yttrium vanadium silicide (YVSi) (space group P4/nmm, #129), (001)-oriented surface by r²SCAN => vacuum work function 2.7 eV
cesium platinum phosphide (CsPt₄P₃) (space group P4/mmm, #123), (100)-oriented surface by r²SCAN+rVV10 => vacuum work function 4.7 eV
Li2PdAu (space group Fm-3m), (110) surface by r²SCAN => vacuum work function 3.7 eV
Ba-La-Bi compound Ba₃LaBi₂ (space group Immm, #71), (001)-oriented surface by PBE => vacuum work function 1.8 eV
silver titanium tantalum sulfide (AgTi₂TaS₆) (space group R3̄, #148), (112̄0)-oriented surface by r²SCAN+rVV10 => vacuum work function 5.3 eV
PtCu3 (space group Pm-3m), (111) surface by r²SCAN+rVV10 => vacuum work function 5.1 eV
thallium tin arsenide (TlSn₂As₂) (space group R3̄m, #166), (101̄4)-oriented surface by r²SCAN+rVV10 => vacuum work function 4.5 eV